| formula | space group | functional | formation enthalpy [eV atom⁻¹] |
|---|---|---|---|
| NSTa | P213, no. 198 | r²SCAN+rVV10 | -1.20 |